First-principles data

[ωB97M-V/SMD//B3LYP-D4] the aqueous cleavage of the Si-O bond of SiF3-OSi(OH)3 (a cluster model of SiO2) by NH3, 3 further explicit waters, etchant at 1 mol/L, associative path (remark: this method missed its lab check): reactant complex (RC) electronic energy relative to infinitely separated reactants = -59.9 kJ/mol, ΔE_elec of TS1 (Si-N formation) vs. separated reactants = -43.1 kJ/mol, electronic energy of the first intermediate (adduct) relative to the separated reactants = -97.4 kJ/mol, second-transition-state electronic energy ΔE measured from the isolated reactants (Si–O bond making) = -77.4 kJ/mol, electronic energy of the adduct intermediate IM2 with respect to the separated reactants = -106.8 kJ/mol, electronic energy of the third transition state (2 hydrogen transfers) with respect to the isolated reactants = -75.9 kJ/mol
[ωB97M-V//ωB97X-D3(BJ)] gaseous NiBr2, name: nickel dibromide: Ni 3d character of the orbital vacated on vertical ionization = 72 %, Br 4p character of the orbital vacated on vertical ionization = 25 %, root-mean-square radius of the orbital emptied on vertical ionisation = 1.4 Å
[DFT-PBEsol] cubic Nb (niobium) [No. 229], Mn solute substituting for Nb at the edge dislocation with Burgers vector 1/2⟨111⟩, b = 1/2⟨111⟩, line direction ⟨112⟩, slip plane (110), defect spacing of 8.0 Å along the line (remark: the same calculation in r2SCAN missed its lab check in other metals): binding energy to the dislocation (positive = attractive) = 0.65 eV
[RPBE-D3//r²SCAN+rVV10] butanal adsorbed on hydroxylated α-Al2O3(0001), with 15.3 bridging OH per nm², associative (non-dissociative) adsorption at 0.73 nm⁻² (remark: not checked against measurements): ΔE_ads (negative means binding) = -0.70 eV
[RPBE//rev-vdW-DF2] OOH adsorbed on Rh(111) (remark: the same calculation in rev-vdW-DF2 missed its lab check; a bond is so stretched that an adsorbate may be little more than its pieces; some starts fell apart, so it may be short-lived): formation energy w.r.t. H2O(g) + H2(g) = 3.69 eV
[r²SCAN+rVV10] freestanding (001)-oriented tetragonal HfO2 (P42/nmc) thin film with a thickness of 6 cation layers, indices for (a, b, c) = (3.6, 3.6, 5.2) Å, 3 H2O(ads) per 25 Å² on each side (remark: not checked against measurements; the film left that phase as it relaxed, and what it became depends on the search; some molecules are loosely bound and turn easily; sensitive to the arrangement of H; the k-mesh can miss a band edge): IP (surface with the higher vacuum level) = 6.98 eV, depth of the valence band maximum below the lower of the two surface vacuum levels = 6.94 eV, EA (higher-vacuum-level surface) = 2.09 eV, depth of the conduction band minimum below the lower of the two surface vacuum levels = 2.05 eV, calculated energy gap (counting any surface states) = 4.9 eV
[PBEsol on r²SCAN+rVV10 geometries] B1 MgO with 1 substitutional Be on the Mg sublattice per 16-formula-unit supercell, fully relaxed, R3m, pseudocubic setting, a ≤ b ≤ c (remark: not checked against measurements): average a-axis dynamical effective charge of magnesium = 1.96 e, average Z*bb(Mg) = 1.96 e, mean cc component of the Born effective charge tensor of Mg = 1.96 e, average a-axis dynamical effective charge of beryllium = 2.04 e, average Z*bb(Be) = 2.04 e, mean cc component of the Born effective charge tensor of Be = 2.04 e
[DD-r²SCAN] GaN (gallium nitride), Ga-site Tc, μ_tot(q = +2) = 2 μB, μ_tot(q = +1) = 1 μB (remark: such values missed their lab check): Eem for electron capture at q = +2 (vertical, if radiative) = 1.35 eV, E_abs for electron photoemission to the conduction band from q = +1 (vertical) = 2.43 eV, vertical emission energy for recombination of a valence band hole with the defect in charge state +1 = 1.26 eV, E_abs for hole photoemission to the valence band from q = +2 (vertical) = 2.34 eV
[DFT-PBEsol] polar orthorhombic (Pca21) HfO2 with Nd on 6.25% of the cation sites and compensating vacancies on 1.56% of the O sites, (001) film at -2% biaxial strain, one quasi-random Hf30Nd2O63 cell (remark: not checked against measurements): average clamped static dielectric constant = 21.6, out-of-plane static dielectric constant at fixed strain = 23.3, direction-averaged optical permittivity = 5.12, clamped static relative permittivity along a (long axis) = 19.0, clamped static relative permittivity along b = 22.6, clamped static relative permittivity along the polar axis c = 23.3
[detailed balance with unit sticking on r²SCAN+rVV10//rev-vdW-DF2] Ni(EtCp)2 adsorbed on Al/Ni-terminated NiAl(110) (remark: the same calculation in rev-vdW-DF2 missed its lab check on binding energies): common logarithm of the desorption rate coefficient k_des in s⁻¹ at 200 °C = 8.7, common logarithm of the desorption rate coefficient k_des in s⁻¹ at 300 °C = 10.4, common logarithm of the desorption rate coefficient k_des in s⁻¹ at 400 °C = 11.6
[LAK + Boltzmann transport] CsCl-type RhAl(110) with a thin melt-quenched Ta overlayer, layer areal density 26 atoms/nm², average of 2 samples, 100 Å² in-plane cell (remark: the same calculation in r2SCAN missed its lab check on pure metals; a learned potential made the layer; so thin a layer can crystallize, which makes the result depend on the cell; the samples are probably one ordered structure; a wider cell would probably scatter more): degree of diffuse electron scattering, 1 - p (0 when purely specular) = 0.437, excess resistivity × film thickness per surface, thick-film limit, mean over current directions = 12.80 μΩ cm nm, resistivity increase due to surface scattering times film thickness, per surface, for thick films carrying current along [001] = 14.44 μΩ cm nm, resistivity increase due to surface scattering times film thickness, per surface, for thick films carrying current along [1-10] = 11.38 μΩ cm nm
[DFT-r2SCAN] an extra Al atom in amorphous SiOCN with 11% H, charge 0, mean over cells' lowest sites (remark: this method missed its lab check; the glass is a bond-switching model): distance from Al to its nearest neighbor = 1.63 Å
[ωB97M-V/SMD//B3LYP-D4] the aqueous cleavage of the Si-P bond of SiH2(OH)-PH2 (a cluster model of phosphorus-doped silicon) by HF2⁻, 3 further explicit waters, etchant at 1 mol/L, associative path (remark: this method missed its lab check): Gibbs free energy of association of the separated reactants into the reactant complex at 25 °C = 18.9 kJ/mol, G(adduct intermediate) − G(separated reactants) at 25 °C = 30.5 kJ/mol, Gibbs free energy ΔG at 25 °C of the second transition state, in which the Si–P bond breaks and H is transferred, referenced to infinitely separated reactants = 38.6 kJ/mol, relative free energy of the product complex (PC) at 25 °C, with the sum of the isolated reactants set to zero = -84.3 kJ/mol
[PBEsol on r²SCAN+rVV10 geometries] a free-standing (-111) film of 6 cation layers cut from monoclinic (P21/c) HfO2, bare, doped with 1 Nb for Hf and 1 N for O per 44 Å² cell, dopants in the middle layers (remark: not checked against measurements): solution energy (taking up monoclinic NbON and giving off monoclinic HfO2) = 0.559 eV per Nb, doping-induced change in vacuum-level offset (absolute value) = 0.05 eV
[HSE06 on r²SCAN geometries] non-crystalline In–Ga–Zn oxide with [In]:[Ga]:[Zn] = 3:2:1, O atom (neighbours Ga at 1.80 Å (which has 4 O), Ga at 1.84 Å (3 O), Zn at 1.97 Å (4 O); 3.05 Å from the defect) at an O vacancy (charge +1; the missing O was bonded to 1 In, 1 Ga and 1 Zn; nearest metals Ga at 1.9 Å, Zn at 2.5 Å, In at 2.6 Å, In at 3.1 Å and Ga at 3.4 Å) (remark: not checked against measurements; a learned potential made the glass; it may ionize in a larger cell; this form is never the stable one in HSE06): one-third of the trace of the ¹⁷O hyperfine tensor = -44.8 MHz, smallest-magnitude principal value of the ¹⁷O hyperfine tensor = -36.3 MHz, principal ¹⁷O hyperfine coupling constant of intermediate magnitude = -36.8 MHz, largest-magnitude principal component of the oxygen-17 hyperfine interaction = -61.2 MHz
[rev-vdW-DF2] Al(Me-amd)(CH3)2 adsorbed on Al/Rh-terminated RhAl(110), Me-amd: N,N'-dimethylacetamidinate (remark: this method missed its lab check on binding energies): Gibbs adsorption energy within the harmonic approximation at 200 °C and 10 Pa = 0.03 eV, Gibbs adsorption energy within the harmonic approximation at 300 °C and 10 Pa = 0.38 eV, Gibbs adsorption energy within the harmonic approximation at 400 °C and 10 Pa = 0.72 eV
[ωB97M-V//ωB97X-D3(BJ)] gaseous Nb(NtBu)H2⁺, rearranged, cation of: (tert-butylimido)dihydridoniobium (remark: a ground state's spin is unsure): spin multiplicity of the lowest electronic state = 3
[rev-vdW-DF2//r²SCAN+rVV10] a-SiO2 with a surface OH coverage of 4.1 per nm², reaction O-H* + MoO2Br2 → O-MoO2Br* + HBr, cell footprint 1.45 nm² (remark: not checked against measurements; one patch of a glass that a learned potential made; the slab has a lower form): energy of the adsorbed products relative to the separated reactants = -0.08 eV, energy of the separated products relative to the separated reactants = 0.26 eV, reaction energy for desorption of the gaseous product = 0.34 eV
[transition-state theory on PBE0-D3(BJ)] gas-phase reaction Zn(OEt)2 → ZnH(OEt) + MeCHO (remark: not checked against measurements): log10 of the high-pressure-limit unimolecular rate constant k∞ in s⁻¹ at 200 °C = -2.8, log10 of the high-pressure-limit unimolecular rate constant k∞ in s⁻¹ at 300 °C = 0.0, log10 of the high-pressure-limit unimolecular rate constant k∞ in s⁻¹ at 400 °C = 2.0
[RPBE//r²SCAN+rVV10] initially bare Cu(111), after adsorbing 18.2 Cl per nm², removal of one surface atom as CuCl2(g), 0.66 nm² cell (remark: not checked against measurements; a rebuilt layer, which a real surface needn't reach; an upper bound; r2SCAN+rVV10's magnetism here may be an artefact): ΔE_removal at the most favorable site found, with any ligands drawn from the surface = 0.17 eV
[r²SCAN+rVV10] a 4-atom Au cluster on Pt(111), lowest form found, unreacted with the surface (remark: this method missed its lab check; a larger cell may hold a lower, longer shape; the program warned about an electronic state): binding energy per atom relative to isolated adatoms (positive = bound) = 0.22 eV, energy to remove one atom from the cluster as an isolated adatom = 0.39 eV, E_f/atom, referenced to the bulk metal = 0.24 eV, average binding energy per atom of the supported cluster, free-atom reference (positive = bound) = 3.58 eV, fragmentation energy into adsorbed clusters of 2 and 2 atoms = 0.54 eV
[rev-vdW-DF2] CH3OH* → CH2OH* + H* on EtCp-precovered Ru(0001) (1.3 EtCp/nm²), 1.59 nm² of surface per periodic cell (remark: not checked against measurements): ΔE_rxn (species adsorbed separately) = -0.24 eV
[r²SCAN+rVV10 + harmonic transition-state theory on rescaled r²SCAN geometries and vibrations] cubic TiN (titanium nitride) [No. 225], O hopping between interstitial positions, at 1 bar O2, assuming a dilute solution and no compound formation (remark: not checked against measurements): log10 permeability in atoms/(m·s) at 100 °C = -26.2, log10 permeability in atoms/(m·s) at 400 °C = -6.5, log10 permeability in atoms/(m·s) at 800 °C = 2.7
[harmonic transition-state theory on rev-vdW-DF2] Al(CH3)3F + TaF4 → Al(CH3)2F + Ta(CH3)F4 reaction with all species adsorbed on Al-terminated Al3Ta(110) (remark: this method missed its lab check on barriers; the saddle is only one stage's, and another may be higher; DFT didn't follow the whole path): log10 of the forward rate constant in s⁻¹ at 200 °C, per site at unit coverages = 6.3, log10 of the forward rate constant in s⁻¹ at 300 °C, per site at unit coverages = 7.2, log10 of the forward rate constant in s⁻¹ at 400 °C, per site at unit coverages = 7.9, log₁₀(k_−1/s⁻¹), reverse step, per site with θ = 1 for each reacting adsorbate, T = 300 °C = 6.5
[r²SCAN+rVV10//rev-vdW-DF2] MoO2F2/Mo(321) (remark: the same calculation in rev-vdW-DF2 missed its lab check on binding energies; some starts fell apart, so it may be short-lived): Gibbs adsorption energy within the harmonic approximation at 200 °C and 10 Pa = -4.45 eV, Gibbs adsorption energy within the harmonic approximation at 300 °C and 10 Pa = -4.16 eV, Gibbs adsorption energy within the harmonic approximation at 400 °C and 10 Pa = -3.87 eV
[transition-state theory on r²SCAN+rVV10] hydrogenated amorphous silicon carbonitride (SiCN:H) with 21% H (modelled as Si46N32C26H28), reaction Si-C + H2O → Si-OH + H-C of one molecule with one Si-C bond, at one 1.91 Å bond picked for a low product, with the attacked Si bonded to 2 N and 2 C, and the leaving C to 1 H and 3 Si at angles of 84°, 114° and 122° to the bond (remark: not checked against measurements; the glass is a bond-switching model; no tunnelling or back reaction): log10 of the attempt frequency in s⁻¹ at 25 °C, including the zero-point energy factor = 13.3, log10 of the attempt frequency in s⁻¹ at 400 °C, including the zero-point energy factor = 12.1, log10 of the attempt frequency in s⁻¹ at 900 °C, including the zero-point energy factor = 11.7
[rev-vdW-DF2] S vacancy in free-standing puckered monolayer GeS: most stable charge state for EF at midgap = 0.00 e
[PBEsol (partly with r²SCAN force constants) + T-matrix and Boltzmann transport] 3C-silicon carbide, C-site Al, q = +1, S = 2/2, without phonon–carrier scattering, n_def = 1×10²⁰ cm⁻³ (remark: the same calculation in r2SCAN missed its lab check on dopants that give free carriers; leaves out scattering by the defect's spin or reorientation; may not be converged in the phonon mesh; rough, as its electronic state depends on the k-points; sensitive to a small gap between the defect's levels): κL (300 K, defect mass perturbation only) = 411 W/(m K)
[r²SCAN-D4//ωB97X-D3(BJ)] SnCl2⁻ + AsH3 channel of dissociative attachment to SnCl2(AsH3) in the gas phase (remark: not checked against measurements): thermodynamic threshold energy at 0 K = -1.30 eV
[r²SCAN-D4//ωB97X-D3(BJ)] dissociative electron attachment to gas-phase LaCl yielding Cl⁻ and La (remark: not checked against measurements; includes a large, rough spin-orbit shift; a ground state's spin is unsure; an atom's spin-orbit lowering may be too small): thermodynamic threshold energy at 0 K = 1.54 eV
[optB88-vdW//rev-vdW-DF2] the reaction CH3CH* → CH3* + CH* on Si-terminated Mo3Si(110) (remark: the same calculation in rev-vdW-DF2 missed its lab check): activation energy from the adsorbed reactant = 1.35 eV
[B2GP-PLYP-D3(BJ)//ωB97X-D3(BJ)] electron-impact fragmentation of N2O gas into the anion NO⁻ and the atomic cation N⁺, parent molecule: nitrous oxide (remark: not checked against measurements): thermodynamic threshold energy at 0 K = 19.39 eV